Calculated properties

- Ga1 Hf6 Si1 [P-6m2]: r2SCAN energy of formation -0.26 eV/atom
- Ba1 P2 Ti1 [R-3m]: rev-vdW-DF2 volume 22.9 Å³/atom
- CoCu7 [Fm-3m]: PET-OMat-S (machine-learned potential) (remark: not the ground state) energy of formation 0.08 eV/atom
- Ag1 Ba1 Fe1 Na1 O8 V2 [P3m1], +2% biaxial strain in the (0001) plane: PBEsol (remark: doubtful: a missing or small moment may come from starting with too little spin, or none) computed band gap 0.74 eV